Calculations on a neutral Zn-site vacancy (V_Zn) (site 1 of 2) in MgCdZn₂O₄ (#82) (32-site supercell) with r2SCAN+rVV10 yield a net spin moment of the cell of 2 μB and a largest spin moment on one atom of 0.446 μB.

With vdW-DF-C09, we obtain for a neutral Br-site vacancy (V_Br) (11-fold site) in barium bromide (BaBr₂) (#157) (27-site supercell) (remark: doubtful) a net spin moment of the cell of 0.000 μB and a largest spin moment on one atom of 0.000 μB.

Calculations on La at the Hf position (La_Hf) in scheelite hafnium germanate (1/4 substitution) with DFT-r2SCAN yield a net spin moment of the cell of 1 μB and a largest spin moment on one atom of 0.229 μB.

Calculations on Fe at the Al position (Fe_Al) in chalcopyrite silver aluminium selenide (1/8 substitution) with DFT-r2SCAN yield a net spin moment of the cell of 5 μB and a largest spin moment on one atom of 3.692 μB.

Calculations on Co at the Ti position (Co_Ti) in antiferrodistortive STO (1/8 substitution) with r2SCAN+rVV10 yield a net spin moment of the cell of 5 μB and a largest spin moment on one atom of 3.268 μB.

Calculations on a neutral O interstitial in VTiTaO6 (P42nm) (36-atom cell) with DFT-r2SCAN yield a net spin moment of the cell of 6 μB and a largest spin moment on one atom of 1.198 μB.

Calculations on P at the O position (P_O) (site 1 of 9) in US₂O₉ (#2) (1/18 substitution) with N12 yield a net spin moment of the cell of 1 μB and a largest spin moment on one atom of 0.387 μB.

With DFT-PBEsol, we obtain for Sb at the Te position (Sb_Te) in SrAgTeF (#129) (1/8 substitution) (remark: doubtful) a net spin moment of the cell of 0.333 μB and a largest spin moment on one atom of 0.074 μB.

Calculations on Pd at the Si position (Pd_Si) in chalcopyrite magnesium silicon arsenide (1/16 substitution) with DFT-r2SCAN yield a net spin moment of the cell of 2 μB and a largest spin moment on one atom of 0.420 μB.

With DFT-PBEsol, we obtain for a neutral Ga-site vacancy (V_Ga) (site 2 of 4) in Ga₄Al₂PAs₅ (#6) (24-site supercell) (remark: doubtful) a net spin moment of the cell of 0.170 μB and a largest spin moment on one atom of 0.026 μB.

Calculations on a neutral H interstitial in BrCl (Cmcm) (32-atom cell) with SOGGA11 yield a net spin moment of the cell of 1 μB and a largest spin moment on one atom of 0.204 μB.

With DFT-PBEsol, we obtain for As substituting for O in rutile SnO2 (P42/mnm) (6.25% As) a net spin moment of the cell of 0.926 μB and a largest spin moment on one atom of 0.333 μB.

Calculations on P substituting for S (next to 3 Bi) in Bi3SbS3Te3 (Cm) (1 in 9) with TASK (remark: doubtful: the moment doesn't fit the electron count, so bands are partly filled on this k-mesh) yield a net spin moment of the cell of 0.765 μB and a largest spin moment on one atom of 0.075 μB.

With MGGAC, we obtain for Fe at the Sn position (Fe_Sn) in Ag₂CdSnSSe₃ (#8) (1/4 substitution) a net spin moment of the cell of 4.022 μB and a largest spin moment on one atom of 3.718 μB.

Calculations on F at the O position (F_O) in SrLa₂RuO₆ (#148) (1/24 substitution) with DFT-r2SCAN yield a net spin moment of the cell of 7 μB and a largest spin moment on one atom of 1.340 μB.

Calculations on Ge at the Al position (Ge_Al) in In₅AlN₅As (#156) (1/4 substitution) with r2SCAN+rVV10 (remark: doubtful: the moment doesn't fit the electron count, so bands are partly filled on this k-mesh) yield a net spin moment of the cell of 0.778 μB and a largest spin moment on one atom of 0.137 μB.

With DFT-r2SCAN, we obtain for Ir at the Pb position (Ir_Pb) in litharge (lead(II) oxide) (1/16 substitution) a net spin moment of the cell of 1 μB.

With EV93, we obtain for a neutral Ag-on-Se antisite (Ag_Se) in Ba₂Ag₂SeTeF₂ (#99) (32-site supercell) (remark: doubtful) a net spin moment of the cell of 0.995 μB.

Calculations on Sn at the vanadium position (Sn_V) in trirutile Ta₂VO₆ (1/4 substitution) with r2SCAN+rVV10 (remark: not the ground state) yield a net spin moment of the cell of 9 μB and a largest spin moment on one atom of 2.221 μB.

With DFT-r2SCAN, we obtain for Sc at the Ti position (Sc_Ti) in Ca₄TiN₄ (#2) (1/4 substitution) a net spin moment of the cell of 0.999 μB and a largest spin moment on one atom of 0.200 μB.

With mTASK, we obtain for a neutral O-site vacancy (V_O) (site 5 of 5) in Ba₂OsHO₆ (#8) (30-site supercell) (remark: not the ground state) a net spin moment of the cell of 5 μB and a largest spin moment on one atom of 1.329 μB.

With optB88-vdW, we obtain for Ir substituting for Si in 2H-SiC (P63mc) (4.17% Ir) a net spin moment of the cell of 0.998 μB and a largest spin moment on one atom of 0.359 μB.

Calculations on Cr substituting for Si in Ag2ZnSiO4 (Pc) (1 in 4) with DFT-PBEsol (remark: doubtful: the moment doesn't fit the electron count, so bands are partly filled on this k-mesh) yield a net spin moment of the cell of 1.451 μB and a largest spin moment on one atom of 1.150 μB.

Calculations on boron replacing zinc in pyrite-type zinc peroxide (1-in-8 replacement) with DFT-PBEsol yield a net spin moment of the cell of 1 μB and a largest spin moment on one atom of 0.265 μB.

Calculations on Cd substituting for Cu in Ag2CuVTe4 (P-42m) (1 in 4) with rMS-RPBEl yield a net spin moment of the cell of 1 μB and a largest spin moment on one atom of 0.985 μB.

Calculations on Pt at the Au position (Pt_Au) in gold(III) phosphate (AuPO₄) (#15) (1/6 substitution) with DFT-r2SCAN yield a net spin moment of the cell of 1 μB and a largest spin moment on one atom of 0.505 μB.

Calculations on a neutral K-site vacancy (V_K) (site 2 of 2) in K₂CaSnO₄ (#10) (32-site supercell) with DFT-r2SCAN yield a net spin moment of the cell of 1 μB and a largest spin moment on one atom of 0.139 μB.

With r2SCAN+rVV10, we obtain for a neutral P-site vacancy (V_P) (site 2 of 4) in GaAlB₂P₄ (#6) (64-site supercell) a net spin moment of the cell of 1 μB and a largest spin moment on one atom of 0.164 μB.

With WC, we obtain for Ga at the Si position (Ga_Si) in magnesium orthosilicate (Mg₂SiO₄) (#164) (1/6 substitution) a net spin moment of the cell of 0.997 μB and a largest spin moment on one atom of 0.179 μB.

With r2SCAN+rVV10, we obtain for Sc at the Ba position (Sc_Ba) in tetragonal barium tungstate (1/8 substitution) a net spin moment of the cell of 1 μB and a largest spin moment on one atom of 0.301 μB.

Calculations on Ir substituting for Ta in wolframite-type GaTaO4 (P2/c) (1 in 4) with PBEsol+SOC (remark: doubtful) yield a net spin moment of the cell of 0.296 μB, a largest spin moment on one atom of 0.150 μB and a largest orbital moment on one atom, in size of 0.011 μB.

With DFT-PBEsol, we obtain for a neutral Te-on-As antisite (Te_As) in CrAsTe (#198) (24-site supercell) a net spin moment of the cell of 23 μB and a largest spin moment on one atom of 2.879 μB.